r²SCAN+rVV10 gives the 5-cation-layer unsupported (011) slab of polar Pmn2_1 HfO₂ (hkl for a 3.4 × 5.1 × 3.8 Å cell, 1 × (F⁻ added on the + face, O → F on the − face) per 43 Å² cell) (remark: not checked against measurements; includes the effect of the field from its faces' net charge; it may have no barrier to the lower form; only metastable) an excess normal force per unit width per face along the 6.81 Å cell edge (positive in tension) of 3.49 N/m, an excess stress per surface transverse to the 6.81 Å cell edge (positive values tensile) of 2.31 N/m and an absolute in-plane excess shear stress per surface parallel to the 6.81 Å cell edge of 0.00 N/m.